First-principles data

dizirconium carbide (Zr2C) (space group R-3m) by r2SCAN -> D_calc 6.21 g/cm³, cohesive energy 7.05 eV per atom, density of states at the Fermi energy 0.525 per eV per atom
Mo2N (space group P63/mmc), no spin by r2SCAN -> D_calc 9.48 g/cm³, cohesive energy 5.69 eV per atom, density of states at the Fermi energy 0.804 per eV per atom; vs lab value: Mo2N (fcc, Fm-3m): density = 9.46 g/cm³
Sr2FeSi2O7 (space group P-421m) by r2SCAN+U -> D_calc 3.91 g/cm³, formation energy ΔE_cp relative to the most competing phases -9 meV/atom
Sb1 Te4 Ti1 (space group P21/m) by r2SCAN+rVV10 -> D_calc 6.26 g/cm³, formation energy ΔE_cp relative to the most competing phases 44 meV/atom, cohesive energy 3.38 eV per atom, density of states at the Fermi energy 0.38 per eV per atom
Bi1 La1 Pd1 S5 (space group Pmc21) by r2SCAN+rVV10 -> D_calc 6.08 g/cm³, formation energy ΔE_cp relative to the most competing phases 89 meV/atom, cohesive energy 4.32 eV per atom
As2 Fe2 Lu2 N6 Nb2 S1 Sr3 (space group I4/mmm) by r2SCAN -> D_calc 6.47 g/cm³, formation energy ΔE_cp relative to the most competing phases 39 meV/atom, cohesive energy 5.45 eV per atom, density of states at the Fermi energy 0.02 per eV per atom
Cl1 Ge1 N1 (space group Pca21), no spin by r2SCAN+rVV10 -> D_calc 3.47 g/cm³, cohesive energy 4.01 eV per atom
Cu5 Si3 (space group I4/mmm) by r2SCAN -> D_calc 6.90 g/cm³, formation energy ΔE_cp relative to the most competing phases 164 meV/atom, cohesive energy 4.08 eV per atom, density of states at the Fermi energy 0.31 per eV per atom